| Formula | Case | Functional | Remark | Result |
|---|---|---|---|---|
| silicon (110) surface, fully hydrogen-terminated with one H per top Si atom, after adsorbing 4.8 HF per nm² | surface unit cell of 1.25 nm² | r2SCAN+rVV10 | a rebuilt layer, which a real surface needn't reach; from a provisional projection | mean ICOHP of the intact back bonds to Si before the modification (lifted surface Si bonded to 3 F of the added atoms) -5.58 eV; mean ICOHP of the intact back bonds to Si after the modification (lifted surface Si bonded to 3 F of the added atoms) -6.20 eV |
| a rearranged form of amorphous SiO2 with F, after adsorbing 2.8 HF per nm² | 1.45 nm² cell | r2SCAN+rVV10 | a rebuilt layer, which a real surface needn't reach; from a provisional projection; one patch of a glass that a learned potential made | mean ICOHP of the intact back bonds to Si before the modification (surface O bonded to 1 H of the added atoms) -9.02 eV; mean ICOHP of the intact back bonds to Si after the modification (surface O bonded to 1 H of the added atoms) -9.60 eV |
| 4H-SiC(0001), with one H on each top Si atom, after adsorbing 4.1 H per nm² | surface unit cell of 0.98 nm² | r2SCAN+rVV10 | a rebuilt layer, which a real surface needn't reach; from a provisional projection; on the hexagonally stacked one of this polytype's two terraces | mean ICOHP of the intact back bonds to Si before the modification (lifted surface C bonded to 2 H of the added atoms) -7.02 eV; mean ICOHP of the intact back bonds to Si after the modification (lifted surface C bonded to 2 H of the added atoms) -7.20 eV |